compound, space group, system, method, result, measured
PaO2Cl, #14, -, DFT (r2SCAN), calculated density 6.69 g/cm^3; E_compound − E_competing phases 38 meV atom⁻¹; crystal binding energy relative to isolated atoms 6.64 eV per atom, -
MgV4O5, I4/m, -, DFT (r2SCAN), calculated density 5.25 g/cm^3; E_compound − E_competing phases 34 meV atom⁻¹; crystal binding energy relative to isolated atoms 5.82 eV per atom, -
Hf3N4, #166, -, DFT (PBE), calculated density 11.52 g/cm^3; E_compound − E_competing phases 73 meV atom⁻¹; crystal binding energy relative to isolated atoms 7.27 eV per atom, "Hf3N4 (cubic (c-Hf3N4), I-43d): density 13.06 g/cm³"
Lu4Pt7Al6, #229, -, DFT (PBE), calculated density 12.34 g/cm^3; E_compound − E_competing phases 3 meV atom⁻¹; crystal binding energy relative to isolated atoms 5.59 eV per atom; DOS at the Fermi level 0.38 per eV per atom, -
Ag2SmO4, #88, -, DFT (PBE), calculated density 7.61 g/cm^3; E_compound − E_competing phases -8 meV atom⁻¹; DOS at the Fermi level 0.64 per eV per atom, -
Pb2HgF6, #139, -, r2SCAN+rVV10, calculated density 9.00 g/cm^3; crystal binding energy relative to isolated atoms 3.63 eV per atom, -
U2N2S, #164, -, DFT (r2SCAN), calculated density 10.49 g/cm^3; crystal binding energy relative to isolated atoms 6.58 eV per atom; DOS at the Fermi level 0.808 per eV per atom, -
GdWB4, #191, -, DFT (r2SCAN), calculated density 10.48 g/cm^3; crystal binding energy relative to isolated atoms 6.57 eV per atom; DOS at the Fermi level 0.26 per eV per atom, -
Zn(OH)F, #31, -, r2SCAN+rVV10, calculated density 4.74 g/cm^3; E_compound − E_competing phases 9 meV atom⁻¹; crystal binding energy relative to isolated atoms 3.78 eV per atom, -
Cd3SnAs2Te2, Pmc21, -, DFT (PBEsol), calculated density 5.79 g/cm^3; DOS at the Fermi level 0.01 per eV per atom, -
Lu10Mn12CuC18, I-43m, -, DFT (r2SCAN), calculated density 9.04 g/cm^3; E_compound − E_competing phases 13 meV atom⁻¹; crystal binding energy relative to isolated atoms 5.78 eV per atom; DOS at the Fermi level 0.26 per eV per atom, -
Na2PdCl5, #2, without spin polarization, DFT (r2SCAN), calculated density 2.77 g/cm^3; crystal binding energy relative to isolated atoms 2.94 eV per atom, -
Ba3Gd2Sc2O9, R3, -, DFT (PBE), calculated density 6.10 g/cm^3; crystal binding energy relative to isolated atoms 6.22 eV per atom, -
AgCaScTe3, #63, -, r2SCAN+rVV10, calculated density 5.79 g/cm^3; E_compound − E_competing phases 61 meV atom⁻¹; crystal binding energy relative to isolated atoms 4.05 eV per atom, -
Mn2Pt3In2, #35, -, DFT (r2SCAN), calculated density 12.20 g/cm^3; E_compound − E_competing phases 168 meV atom⁻¹; crystal binding energy relative to isolated atoms 4.57 eV per atom; DOS at the Fermi level 0.39 per eV per atom, -
Al(OH)3, #161, -, r2SCAN+rVV10, calculated density 2.74 g/cm^3; E_compound − E_competing phases 26 meV atom⁻¹; crystal binding energy relative to isolated atoms 4.66 eV per atom, "Al(OH)3 (P21/c): cohesive energy 716.42 kcal/mol (enthalpy of atomisation at 298.15 K); Al(OH)3 (hydrargillite, P21/c): density 2.4 g/cm³"
La5Pt2Bi, #140, -, DFT (PBE), calculated density 8.79 g/cm^3; E_compound − E_competing phases 20 meV atom⁻¹; crystal binding energy relative to isolated atoms 5.22 eV per atom; DOS at the Fermi level 1.10 per eV per atom, -
Mn2Au, #180, -, DFT (PBE), calculated density 11.08 g/cm^3; E_compound − E_competing phases 122 meV atom⁻¹; crystal binding energy relative to isolated atoms 3.55 eV per atom; DOS at the Fermi level 0.89 per eV per atom, -
RbTlBi2O4, #5, -, DFT (r2SCAN), calculated density 7.40 g/cm^3; crystal binding energy relative to isolated atoms 3.58 eV per atom, -
AuMo2S4Br, #26, -, r2SCAN+rVV10, calculated density 5.88 g/cm^3; E_compound − E_competing phases 31 meV atom⁻¹; crystal binding energy relative to isolated atoms 4.44 eV per atom, -
Rb2Fe5O9, #164, -, DFT (r2SCAN), calculated density 4.61 g/cm^3; E_compound − E_competing phases 27 meV atom⁻¹; crystal binding energy relative to isolated atoms 4.83 eV per atom; DOS at the Fermi level 0.22 per eV per atom, -
RbFeSBr2, #71, -, r2SCAN+rVV10, calculated density 3.59 g/cm^3; E_compound − E_competing phases 49 meV atom⁻¹; crystal binding energy relative to isolated atoms 3.50 eV per atom, -
Sc4Ni5Ga3, #6, -, DFT (PBE), calculated density 6.09 g/cm^3; E_compound − E_competing phases 38 meV atom⁻¹; crystal binding energy relative to isolated atoms 4.60 eV per atom; DOS at the Fermi level 0.66 per eV per atom, -
orthorhombic LiMgN, -, -, DFT (r2SCAN), calculated density 2.43 g/cm^3; E_compound − E_competing phases -63 meV atom⁻¹; crystal binding energy relative to isolated atoms 3.47 eV per atom, LiMgN (antifluorite type): density 2.41 g/cm³
Cs5Cu2F8, #71, -, DFT (PBE), calculated density 3.76 g/cm^3; E_compound − E_competing phases 69 meV atom⁻¹; crystal binding energy relative to isolated atoms 3.55 eV per atom, -
YTh2SiN5, #130, -, DFT (r2SCAN), calculated density 8.41 g/cm^3; E_compound − E_competing phases 31 meV atom⁻¹; crystal binding energy relative to isolated atoms 6.67 eV per atom, -
Pd12Te5, #87, -, DFT (r2SCAN), calculated density 10.38 g/cm^3; E_compound − E_competing phases 22 meV atom⁻¹; crystal binding energy relative to isolated atoms 3.84 eV per atom; DOS at the Fermi level 0.49 per eV per atom, -
Pt2Si3, P63/mmc, -, DFT (r2SCAN), calculated density 9.91 g/cm^3; E_compound − E_competing phases 17 meV atom⁻¹; crystal binding energy relative to isolated atoms 5.61 eV per atom; DOS at the Fermi level 0.24 per eV per atom, -
NaCrAs, #129, -, r2SCAN+rVV10, calculated density 4.30 g/cm^3; crystal binding energy relative to isolated atoms 3.07 eV per atom; DOS at the Fermi level 0.50 per eV per atom, -
hexagonal MoP, -, -, DFT (PBE), calculated density 7.25 g/cm^3; E_compound − E_competing phases -116 meV atom⁻¹; crystal binding energy relative to isolated atoms 5.58 eV per atom; DOS at the Fermi level 0.40 per eV per atom, density 7.271 g/cm³ (X-ray)
LiFePO4, #63, -, PBE+U, calculated density 3.56 g/cm^3, "LiFePO4 (triphylite, Pnma): density 3.58 g/cm³ (specific gravity)"
BaZnCl4, #88, -, r2SCAN+rVV10, calculated density 3.48 g/cm^3; E_compound − E_competing phases -2 meV atom⁻¹; crystal binding energy relative to isolated atoms 3.75 eV per atom, -